First-principles data

Q: What does PET-OMAD-S (machine-learned potential) give for Ca5Ag (P4/mmm)?
A: The volume is 34.9 Å³/atom.

In the lab, bulk Pb5S2I6 (C2/m) shows an optical gap of 2.0 eV (single crystal, 298 K, approximate value, reflectance).
Q: What does HSE06 give for a freestanding sheet of Pb<sub>5</sub>S<sub>2</sub>I<sub>6</sub> (C2/m, monoclinic) (2 layers)?
A: The theoretical band gap is 2.55 eV.

Task: estimate the HSE06 result for the (010) facet of barium silver bismuth telluride BaAgBiTe<sub>3</sub> (P2<sub>1</sub>/m, monoclinic) (6.8 Å film).
Answer: theoretical band gap 1.39 eV

Q: What does vdW-DF-cx give for the (110) surface of Nb3CN2 (P21) (8.8 Å film) (remark: doubtful: it includes the strain energy of another functional's geometry)?
A: The surface energy is 3.38 J/m2.